| formula | space group | system | functional | remark | result |
|---|---|---|---|---|---|
| tetragonal Fe-Co-Zn compound FeCo5Zn2 | I4/mmm, no. 139 | - | GGA-PBEsol | - | unit cell dimension a 3.933 Å; c lattice constant 11.46 Å; mass density 9.018 g/cc; mean nearest-neighbor separation 2.410 Å; minimum distance between any two atoms 2.385 Å |
| Mn13Si3 | Pm-3m | Fe substituting for Mn (site 2 of 4), 1 in 26 | r2SCAN meta-GGA | doubtful | unit cell dimension a 5.696 Å; average of the 8 shortest interatomic distances from the doping site 2.473 Å; change in average atomic volume -0.906 % |
| ZrPtIn2 | P4/mmm | - | r2SCAN meta-GGA | - | unit cell dimension a 3.275 Å; c lattice constant 7.388 Å; mass density 10.81 g/cc; mean nearest-neighbor separation 2.898 Å; average distance between Pt and its 8 nearest neighbours 2.829 Å |
| Ta2W3Si10 | C2/m | - | r2SCAN meta-GGA | - | unit cell dimension a 12.53 Å; cell length b 3.240 Å; c lattice constant 10.23 Å; mass density 9.545 g/cc; mean nearest-neighbor separation 2.621 Å; ∠(a, c) of the conventional cell 90.09 degrees |
| rhombohedral Ti-Pd-Al compound Ti3Pd2Al2 | R-3m, no. 166 | - | r2SCAN meta-GGA | - | unit cell dimension a 4.431 Å; c lattice constant 19.45 Å |
| 3R-copper aluminum oxide | - | Pb_Cu, doped with 11.1% lead | r2SCAN meta-GGA | - | unit cell dimension a 2.852 Å; c lattice constant 17.39 Å; average of the 2 shortest interatomic distances from the doping site 2.240 Å; change in average atomic volume 3.149 % |
| orthorhombic La-Cu compound La3Cu | Imm2, no. 44 | - | r2SCAN meta-GGA | - | unit cell dimension a 3.684 Å; cell length b 11.36 Å; c lattice constant 5.781 Å; mass density 6.593 g/cc; mean nearest-neighbor separation 3.051 Å; minimum distance between any two atoms 3.044 Å |
| tetragonal Mg-Ag-Ga compound Mg4Ag3Ga | P4/mmm, no. 123 | Sn_Mg (8-fold site), substitution level 1/16 | r2SCAN meta-GGA | - | unit cell dimension a 3.364 Å; c lattice constant 12.94 Å; average of the 8 shortest interatomic distances from the doping site 2.966 Å; change in average atomic volume 0.805 % |
| tetragonal Ba-Pd-Sn-Bi compound Ba2Pd4Sn3Bi | P-4m2, no. 115 | - | GGA-PBEsol | - | unit cell dimension a 4.797 Å; c lattice constant 10.55 Å |
| rhombohedral La-Ga-Al compound La4Ga2Al | R-3m, no. 166 | - | r2SCAN meta-GGA | - | unit cell dimension a 5.281 Å; c lattice constant 25.75 Å; mass density 5.783 g/cc; mean nearest-neighbor separation 3.170 Å; minimum distance between any two atoms 3.136 Å |
| hexagonal Ni2Ge (dinickel germanide) | P6_3/mmc, no. 194 | Be_Ni (14-fold site), substitution level 1/24 | r2SCAN meta-GGA | - | unit cell dimension a 3.982 Å; c lattice constant 5.013 Å; average of the 14 shortest interatomic distances from the doping site 2.572 Å; change in average atomic volume -0.295 % |
| tetragonal In2AlTe4 (indium aluminum telluride) | I-42m, no. 121 | - | GGA-PBEsol | - | unit cell dimension a 6.940 Å; c lattice constant 9.847 Å; mass density 5.370 g/cc; mean nearest-neighbor separation 2.704 Å; average distance between In and its 4 nearest neighbours 2.884 Å |
| UFe5Si3 | P4/mmm | - | GGA-PBEsol | doubtful | unit cell dimension a 3.869 Å; c lattice constant 7.465 Å |
| trigonal UCu2P2 (uranium copper phosphide) | P-3m1, no. 164 | - | GGA-PBEsol | - | unit cell dimension a 3.845 Å; c lattice constant 6.311 Å; mass density 8.778 g/cc; mean nearest-neighbor separation 2.411 Å; minimum distance between any two atoms 2.326 Å |
| monoclinic KNb3O8 (potassium triniobate) | P2_1/m, no. 11 | Ta_Nb (4-fold site), substitution level 1/12 | r2SCAN meta-GGA | - | unit cell dimension a 3.799 Å; cell length b 8.949 Å; c lattice constant 10.84 Å; average of the 4 shortest interatomic distances from the doping site 1.903 Å; change in average atomic volume -0.048 % |
| Co6NiSi7 | C2/m | - | GGA-PBEsol | - | unit cell dimension a 16.10 Å; cell length b 3.885 Å; c lattice constant 4.776 Å |
| orthorhombic Ag-Cu compound AgCu7 | Cmmm, no. 65 | Au_Ag, substitution level 1/4 | r2SCAN meta-GGA | - | unit cell dimension a 5.204 Å; cell length b 10.39 Å; c lattice constant 3.615 Å; average of the 12 shortest interatomic distances from the doping site 2.626 Å; change in average atomic volume 0.147 % |
| D019 MoIr3 | - | Cr_Mo, substitution level 1/6 | GGA-PBEsol | - | unit cell dimension a 5.464 Å; c lattice constant 4.354 Å; average of the 12 shortest interatomic distances from the doping site 2.695 Å; change in average atomic volume -0.944 % |
| cubic Fe-Co compound FeCo7 | Fm-3m, no. 225 | Mo_Fe, substitution level 1/4 | r2SCAN meta-GGA | - | unit cell dimension a 7.072 Å; average of the 12 shortest interatomic distances from the doping site 2.532 Å; change in average atomic volume 1.014 % |
| orthorhombic Sr-Ca-Au-Zn compound SrCaAuZn | Amm2, no. 38 | - | r2SCAN meta-GGA | - | unit cell dimension a 4.456 Å; cell length b 4.392 Å; c lattice constant 11.48 Å; mass density 5.767 g/cc; mean nearest-neighbor separation 2.949 Å; minimum distance between any two atoms 2.669 Å |
| orthorhombic Al3BP2As2 | Pmm2, no. 25 | - | r2SCAN meta-GGA | - | unit cell dimension a 3.744 Å; cell length b 3.763 Å; c lattice constant 10.97 Å |
| hexagonal Ba2TlPCl2 | P-6m2, no. 187 | - | r2SCAN meta-GGA | - | unit cell dimension a 4.498 Å; c lattice constant 11.93 Å |
| Ge2MnTe4 | R-3m | Bi substituting for Mn, 1 in 4 | r²SCAN+rVV10 | - | unit cell dimension a 4.043 Å; c lattice constant 41.50 Å; average of the 6 shortest interatomic distances from the doping site 3.020 Å; change in average atomic volume 2.917 % |
| trigonal BeAcGeH | P3m1, no. 156 | - | r2SCAN meta-GGA | - | unit cell dimension a 4.191 Å; c lattice constant 4.602 Å |